{"formula": "a-SiO2 terminated by OH at an areal density of 4.1 nm⁻²", "case": "band of the antisymmetric Si-Cl stretch of Cl bonded to Si (mixed with the skeletal bend at Si bonded to C, two Cl and O; one mode per cell) at the reacting site after the step O-H* + Si(nPr)Cl3 → O-Si(nPr)Cl2* + HCl, cell area 1.5 nm²", "xc": "GGA-PBEsol", "remark": "one small patch, and a learned potential made the glass; the product may have lower forms", "mean internuclear distance r of the bonds taking part in the stretch [Å]": 2.062}
{"formula": "C49 hafnium digermanide", "case": "r2SCAN-relaxed structure, c < a < b", "xc": "HSE06 + Boltzmann transport with a constant mean free path", "remark": "the same calculation in r2SCAN missed its lab check; so anisotropic that a polycrystal's value can lie far from the mean", "apparent carrier density 1/(e·abs(⟨RH⟩)) at 295 K [×10²² cm⁻³]": 0.290, "Hall mobility at 295 K divided by the mean free path in nm [cm²/Vs]": 9.63}
{"formula": "an isolated pair of neutral B and Ti atoms", "case": "lowest electronic state found, relative to the separate atoms", "xc": "scalar-relativistic ωB97M-V", "remark": "not checked against measurements", "E_int at R = 1.4 Å [eV]": 0.965, "E_int at R = 1.5 Å [eV]": -0.100, "E_int at R = 1.6 Å [eV]": -0.652}
{"formula": "a-InGaZnO4 at a low density of 5.24 g/cm³", "case": "O atom (bonded to 1 In, 1 Ga and 1 Zn; 3.69 Å from the defect) at an O vacancy (charge +2; the missing O was bonded to 2 In, 1 Ga and 1 Zn; nearest metals Zn at 1.9 Å, Ga at 2.0 Å, In at 2.3 Å, In at 3.1 Å and In at 3.6 Å)", "xc": "LAK on r²SCAN geometries", "remark": "such values missed their lab check; a learned potential made the glass; includes a lasting rearrangement of the glass", "¹⁷O C_Q [MHz]": 3.77}
{"formula": "the aqueous cleavage of the Si-N bond of Si(NHSiH3)3-NH2 (a cluster model of silicon nitride) by water (helped by H2PO4⁻)", "case": "3 further explicit waters, etchant at 1 mol/L, associative path", "xc": "r²SCAN-D4/SMD//B3LYP-D4", "remark": "this method missed its lab check", "Gibbs free energy of association of the separated reactants into the reactant complex at 25 °C [kJ/mol]": 8.2, "ΔG‡(TS1) vs. separated reactants (Si–O formation + H transfer, 25 °C) [kJ/mol]": 33.2, "ΔGIM relative to the sum of the isolated reactants (adduct intermediate, T = 25 °C) [kJ/mol]": 0.9, "ΔGPC relative to isolated reactants (T = 25 °C) [kJ/mol]": -60.4}
{"formula": "Ge_N in free-standing monolayer h-BN", "xc": "rev-vdW-DF2", "remark": "depends on the cell's size; not checked against measurements", "formation energy when neutral (from diamond-structure Ge and N2 gas) [eV]": 7.61}
{"formula": "diamond cubic silicon", "sg": "Fd-3m", "case": "point defect Pd_Si, charge -1, spin 1/2, about C1 symmetry, nucleus: Si with 4 Si at 2.35 to 2.38 Å, 3.67 Å from the atom with the most spin, mean of 2 alike", "xc": "r²SCAN on HSE06 geometries", "remark": "not the lowest state that a search found; the ground state is unsure; rough, as it's sensitive to the k-mesh; the isotropic part lacks core polarization", "²⁹Si isotropic hf coupling (Axx + Ayy + Azz)/3 [MHz]": -22.5, "²⁹Si dipolar hyperfine coupling T (A∥ = a_iso + 2T) [MHz]": -2.45}
{"formula": "wurtzite GaN", "sg": "P63mc", "case": "La migration by the vacancy mechanism, path: the lowest for long-range travel within one plane, on Ga's site, paired with a vacancy of Ga, charge -3", "xc": "r²SCAN", "remark": "not checked against measurements", "migration barrier [eV]": 2.73}
{"formula": "TiSi2", "sg": "Fddd", "case": "free-standing 1.7 nm thick (001) film, with a the shortest axis and c the longest, 8 atomic layers, 300 K, current along [1-10]", "xc": "r²SCAN", "remark": "not checked against measurements", "Sharvin conductance per unit width with EF shifted by -0.2 eV [G₀/nm]": 10.0, "Sharvin conductance per unit width with EF shifted by -0.1 eV [G₀/nm]": 10.0, "Sharvin conductance per unit width with EF shifted by +0.1 eV [G₀/nm]": 11.8, "Sharvin conductance per unit width with EF shifted by +0.2 eV [G₀/nm]": 12.9}
{"formula": "Al2O3/Si(001)", "case": "Si atom (bonded to 1 H at 1.48 Å, 1 O at 1.66 Å and 2 Si at 2.33 Å; 0.7 Å into the Si from the interface) in a stack", "xc": "HSE", "remark": "one small model of the interface", "q_IAO(Si) in the ground state [e]": 0.66}
{"formula": "LuCuSb2", "sg": "P4/nmm", "case": "crystal structure from r2SCAN", "xc": "r²SCAN+SOC", "ballistic-limit conductance per cross-sectional area, current crossing the (001) plane [×10¹⁵ S/m²]": 0.206, "ballistic-limit conductance per cross-sectional area, current crossing the (100) plane [×10¹⁵ S/m²]": 0.463, "ballistic-limit conductance per cross-sectional area, current crossing the (110) plane [×10¹⁵ S/m²]": 0.408, "ballistic-limit conductance per cross-sectional area, current crossing the (101) plane [×10¹⁵ S/m²]": 0.434, "ballistic-limit conductance per cross-sectional area, current crossing the (111) plane [×10¹⁵ S/m²]": 0.396}
{"formula": "indium zinc oxide (amorphous, 1 In per 2 Zn)", "case": "O atom (bonded to 1 In and 3 Zn; 3.21 Å from the defect) at an O vacancy holding one H (charge +1; as H on metal; the missing O was bonded to 1 In and 2 Zn; nearest metals Zn at 1.9 Å, In at 2.0 Å, Zn at 2.0 Å, In at 3.2 Å and Zn at 3.3 Å)", "xc": "LAK on r²SCAN geometries", "remark": "such values missed their lab check; a learned potential made the glass", "¹⁷O C_Q [MHz]": -2.42}
{"formula": "F adatom on the Mo(110) surface with an initial F areal density of 7.1 nm⁻²", "case": "surface cell area 1.12 nm²", "xc": "rev-vdW-DF2", "remark": "this method missed its lab check on clean surfaces; the layer rearranges into a higher form than its reference, and a lower one may exist", "adsorption energy E_ads (negative = bound) [eV]": -4.89, "change in adsorbate binding energy from the clean surface (positive = weakened, negative = strengthened) [eV]": 0.29}
{"formula": "wurtzite Ga0.75Sc0.25N with B on 4.17% of the cation sites", "case": "stress-free, one quasi-random Ga34Sc12B2N48 cell, uniform polarization reversal through the layered hexagonal structure", "xc": "LDA", "spontaneous polarisation along c, taken as half the switched charge [μC/cm2]": 124.3}
{"formula": "the reaction CH3CH2CHC* → CH2CH2CHC* + H* on Ir(211)", "xc": "harmonic transition-state theory on optB88-vdW//rev-vdW-DF2", "remark": "the same calculation in rev-vdW-DF2 missed its lab check on barriers", "decadic logarithm of the forward rate coefficient in s⁻¹ at 200 °C": 8.1, "decadic logarithm of the forward rate coefficient in s⁻¹ at 300 °C": 8.8, "decadic logarithm of the forward rate coefficient in s⁻¹ at 400 °C": 9.4, "log10 of the backward rate constant in site⁻¹ s⁻¹ at 300 °C and unit coverages": 6.3}
{"formula": "near-interface oxygen vacancy at Al2O3/4H-SiC(0001)", "case": "5.9 Å inside the a-Al2O3 layer, measured from interface 1 with the Si-face (0001) of 4H-SiC, site bonded to 3 Al atoms", "xc": "HSE", "remark": "one site in one model; includes a wider rearrangement of the stack; not converged with the cell's size; a lower structure may be missing; this method missed its lab check", "U_eff = E(q+1) + E(q−1) − 2E(q) at q = +1 [eV]": -0.68}
{"formula": "Co/Si-terminated CoSi(100) with adsorbed SiH2N(CH3)2", "xc": "RPBE//rev-vdW-DF2", "remark": "the same calculation in rev-vdW-DF2 missed its lab check", "formation energy with CH4(g), NH3(g), SiH4(g) and H2(g) as reference species [eV]": 1.27}
{"formula": "tungsten", "sg": "Im-3m", "case": "Al_W–V_W complex, in the lowest-lying minimum on its diffusion path", "xc": "RPBE", "remark": "the same calculation in PBEsol missed its lab check", "lowest principal elastic dipole moment (positive sign: defect expands the lattice) [eV]": -14.3, "middle principal value of the elastic dipole tensor Pij (positive = expands the crystal) [eV]": -10.4, "P1 (elastic dipole principal values ordered P1 ≥ P2 ≥ P3, positive for dilatation of the crystal) [eV]": -10.4}
{"formula": "bare TiN(100) surface", "case": "tricarbonyl(trimethylenemethane)ruthenium adsorbed on a full inhibitor layer of bis(dimethylamino)dimethylsilane (bound by SiMe2(NMe2)2 → SiC4H12N* + C2H6N*; 1.1 per nm²), 1.78 nm² supercell", "xc": "optB88-vdW//r²SCAN+rVV10", "remark": "not checked against measurements; its electronic state is in doubt", "non-dissociative adsorption energy (negative if bound) [eV]": -0.85}
{"formula": "monoclinic hafnium oxide", "sg": "P2_1/c", "case": "point defect P_Hf, q = -1", "xc": "r²SCAN", "q_Bader(Hf) for one atom 3.3 Å from the defect center [e]": 2.65, "q_Bader(Hf) for one atom 3.4 Å from the defect center [e]": 2.65, "q_Bader(O) for one atom 3.5 Å from the defect center [e]": -1.31, "q_Bader(Hf) for one atom 3.5 Å from the defect center [e]": 2.64, "q_Bader(O) for one atom 3.6 Å from the defect center [e]": -1.30, "q_Bader(Hf) for one atom 3.6 Å from the defect center [e]": 2.66}
{"formula": "Si (Fd-3m) substitutionally doped with 1.5×10²¹ cm⁻³ C (3.12 at.%)", "case": "periodically doped with neutral impurities, r2SCAN cell parameters from before doping, excluding SOC", "xc": "HSE06 on r²SCAN geometries", "remark": "not checked against measurements", "free carriers per dopant in the host bands": 0.00, "computed undoped band-gap energy Eg0 [eV]": 1.142, "computed doped-supercell band gap (filled to empty bands, sampled k-points) [eV]": 1.160}
{"formula": "chlorine-terminated Si0.5Ge0.5(100) (2×1 reconstruction, one chlorine atom at each end of every dimer)", "case": "band of the Si-Cl stretch of Cl bonded to Si (mixed with the motion of the slab's own bonds; 4 modes per cell), cell area 1.2 nm²", "xc": "GGA-PBEsol", "remark": "not checked against measurements; one random arrangement of the alloy; rough, from few k-points", "IR intensity per cell summed over both in-plane directions [km/mol]": 73}
{"formula": "wurtzite AlN", "sg": "P63mc", "case": "Gd on Al's site, neutral, 1e20 defects/cm³, averaged over directions", "xc": "HSE06 (partly with r²SCAN force constants) + T-matrix and Boltzmann transport", "remark": "the same calculation in r2SCAN missed its lab check", "lattice thermal conductivity κL at 200 K [W/m·K]": 142, "lattice thermal conductivity κL at 400 K [W/m·K]": 93.6, "lattice thermal conductivity κL at 600 K [W/m·K]": 69.5}
{"formula": "Nd-doped monoclinic Hf0.5Zr0.5O2 (P21/c) with Nd on 18.8% of cation sites and charge-compensating vacancies on 4.69% of O sites", "case": "zero stress, one Hf13Zr13Nd6O61 special quasirandom structure (SQS)", "xc": "HSE06 on r²SCAN+rVV10 geometries", "remark": "not checked against measurements; a more distorted form of the stress-free monoclinic phase is lower; 4f levels left out", "computed E_gap (counting any defect levels) [eV]": 5.3}
{"formula": "gaseous YCl3(SMe2)⁻", "case": "doublet, in loosely held pieces, anion of: trichloro(dimethyl sulfide)yttrium", "xc": "ωB97X-D3(BJ)", "ZPVE [eV]": 2.010}
{"formula": "the gas-phase reaction V(O)Et3 → V(O)Et2 + Et", "xc": "PBE0-D3(BJ)", "d(V-C) to the leaving ligand in the reactant [Å]": 2.013, "total WMBO to the leaving ligand": 0.84, "k_rel (relaxed force constant) of the bond undergoing dissociation [N/m]": 208, "net Bader charge on the leaving group in the reactant [e]": -0.36, "unrelaxed electronic dissociation energy [kJ/mol]": 264}
{"formula": "hydroxylated bixbyite In2O3(111) [3.4 bridging OH nm⁻², 3.4 OH nm⁻² → Cl]", "case": "removal of one surface atom as InCl3(g), 1.78 nm² surface cell", "xc": "HSE06//r²SCAN+rVV10", "remark": "not checked against measurements; an upper bound", "removal energy at the easiest site found, with any ligands taken from the surface [eV]": 4.92}
{"formula": "reaction ZrI2* + H* → ZrI* + HI* on Si-terminated ZrSi2(021) (axes c < a < b)", "xc": "RPBE//rev-vdW-DF2", "remark": "probably too high; only an estimate, as no saddle converged; the top lies below the separated reactants or products", "activation energy relative to the separately adsorbed reactants [eV]": 1.68}
{"formula": "gaseous [Sc(iPr)3]2", "xc": "PBE0-D3(BJ)", "shortest center-to-ligand Sc-C distance [Å]": 2.208, "max. Sc-C bond length (central atom to ligand) [Å]": 2.381, "q_IAO of the central Sc [e]": 1.23, "net Bader charge on the Sc center [e]": 1.83, "internuclear distance between the central atoms [Å]": 3.073}
{"formula": "gaseous Zr(OEt)", "case": "name: ethoxozirconium", "xc": "binary-encounter-Bethe (BEB) theory on Hartree-Fock orbitals with an ωB97M-V threshold", "remark": "not checked against measurements; Hartree-Fock's electronic state may differ from DFT's", "peak total electron-impact ionisation cross-section [Å²]": 12.7, "energy of the electron-impact ionisation cross-section maximum [eV]": 64}
{"formula": "gas-phase dissociation GaH2(OH2)⁻ (in loosely held pieces) → GaH(OH2)⁻ (as loosely held pieces) + H", "xc": "ωB97M-V//ωB97X-D3(BJ)", "remark": "not checked against measurements", "dissociation energy at 0 K [eV]": 2.85}
{"formula": "amorphous In-Ga-Zn oxide (In:Ga:Zn = 5:1:6)", "case": "O atom (bonded to 3 In and 1 Zn; to 3 In without the defect; 3.34 Å from the defect) at an O vacancy (charge 0; the missing O was bonded to 4 In; nearest metals In at 1.5 Å, In at 2.1 Å, In at 2.2 Å, In at 2.6 Å and Zn at 3.7 Å)", "xc": "LAK on r²SCAN geometries", "remark": "such values missed their lab check; a learned potential made the glass; the sign means little, as η is near 1", "¹⁷O C_Q [MHz]": -2.72}